Computed values

crystal	symmetry	system	method	remark	result
MnNi5	Cmmm	(010) surface, 20.9 Å film	DFT-PBEsol	-	surface formation energy 2.7 J/m^2
FePt$_{2}$Ni$_{6}$ (001) surface	C2/m	14.4 Å film	DFT-PBEsol	-	density of electronic states g(E) within roughly 0.2 eV on either side of the Fermi level 1.246 states/eV per atom; spin polarization P close to the Fermi level -57.25 %; maximum atom-resolved spin moment 2.871 μ_B
Cu2SiSe4	I-42m	S substituting for Se, 1 in 20	DFT-r2SCAN	-	density of electronic states g(E) within roughly 0.4 eV on either side of the Fermi level 0.687 states/eV per atom
ScAl2N3	P3m1	neutral Sc-on-Al antisite (site 3 of 4), 48-atom cell	DFT-r2SCAN	-	average outward displacement of the defect's nearest neighbors 0.129 Å; largest host-atom relaxation distance 0.137 Å
HfTeSe$_{4}$	P2/m	two-dimensional structure, 1 layer	HSE06+D3(BJ)	doubtful	m$_{e}$* 0.17 m_0
MgPtGa3	I4mm	Li substituting for Mg, 11.1% Li	MS-PBEl	-	density of electronic states g(E) within roughly 0.4 eV on either side of the Fermi level 0.331 states/eV per atom
FrRhF$_{6}$ (11$\bar{2}$0) surface	R$\bar{3}$	4.0 Å film	DFT-HSE06	-	magnetic moment 0.2 μ_B/atom
CaGa4O7	C2/c	W substituting for Ca, 1 in 4	DFT-r2SCAN	-	a-axis lattice constant 12.84 Å; unit cell dimension b 9.178 Å; lattice constant c 5.596 Å; mean dopant-site bond length (CN = 5) 2.138 Å; atomic volume change ΔΩ/Ω$_{0}$ -1.368 %
Ca$_{4}$Cu$_{3}$Al	Pmm2	Li$_{\mathrm{Cu}}$ (site 1 of 3), 1 in 12	rev-vdW-DF2	doubtful: it includes the strain energy of another functional's geometry	substitutional energy 0.5 eV
Hf$_{4}$NbCN$_{4}$	R3m	neutral V$_{\mathrm{Hf}}$ (site 1 of 4), 30-atom cell	DFT-HSE06	-	density of electronic states g(E) within roughly 0.4 eV on either side of the Fermi level 0.192 states/eV per atom
Ca$_{2}$H$_{3}$Br	P$\bar{3}$m1	-	DFT-PBEsol	-	formation energy -1.0 eV/atom
AgAuCu$_{2}$In$_{8}$	I4/mmm	-	DFT-HSE06	-	density of electronic states g(E) within roughly 0.4 eV on either side of the Fermi level 0.315 states/eV per atom; highest phonon frequency at q = 0 for the cell used in the calculation 164.2 1/cm; AuCuIn$_{4}$–AgCuIn$_{4}$ mixing energy (P4/mmm endmembers as reference) 1.327 meV/atom
Mn3FeB3C	Pm	-	r2SCAN+rVV10	doubtful: the cell and its end members may not have kept one structure	Mn$_{3}$FeB$_{4}$–Mn$_{3}$FeC$_{4}$ mixing energy (Pm endmembers as reference) 27.88 meV/atom
Sc$_{3}$Co$_{2}$Pd	P4/mmm	-	DFT-PBEsol	without LO-TO splitting	highest Γ-point phonon frequency 291 1/cm
Cu	R-3m	(10-11) surface, 10.8 Å film	WC	-	density of electronic states g(E) within roughly 0.2 eV on either side of the Fermi level 0.302 states/eV per atom
Al$_{3}$InO$_{6}$	Cm	-	MACE-MPA-0 (machine-learned potential)	-	compression modulus 161 GPa